Calculated properties

With PBEsol, we obtain for Cs3KPd2H4 [Amm2] (on the lattice of Cs3RbPd2H4) an average nearest-neighbor distance of 2.234 angstrom and an avg. NN distance at the K site (5 neighbors) of 3.096 angstrom.
Calculations on monoclinic Ge2PbCl7F [Cm] (lattice parameters set to Ge2SnCl7F values) with r²SCAN+rVV10 yield an average nearest-neighbor distance of 2.240 angstrom and a mean first-shell distance at the Pb site of 2.639 angstrom.
Calculations on orthorhombic Ga2CdMgBa [F222] (lattice parameters set to BaMgZnGa2 values) with r2SCAN yield an average nearest-neighbor distance of 2.803 angstrom and an avg. NN distance at the Cd site (4 neighbors) of 2.771 angstrom.
Calculations on Sc2OS2 [P4/nmm] (+3.6% biaxial strain in the (001) plane, other dimensions held) with r2SCAN yield an average nearest-neighbor distance of 2.329 angstrom, a minimum first-shell distance around S of 2.359 angstrom and a longest S bond length in the first coordination shell of 2.812 angstrom.